Simulation summary

At the PBEsol level, BaMn2As2 (I4/mmm) (under biaxial strain of -1% in the (100) plane) shows a mean atomic volume of 20.6 A^3/atom.
At the PBEsol level, Lu2BiO2 (I4/mmm) shows a formation energy of -2.68 eV per atom.
At the HSE06+D3(BJ) level, Te2Se (P6_3mc) (Cmc2₁ starting structure) shows a computed minimum direct band gap of 0.868 eV.
At the PBEsol level, Ti3GaC (Pm-3m) (+3% biaxial strain in the (001) plane, other dimensions held) shows a DOS within ~0.2 eV of EF of 0.686 states/eV per atom, a strain energy of 30.89 meV atom⁻¹ and a mean in-plane stress (negative in compression) of 10.91 GPa.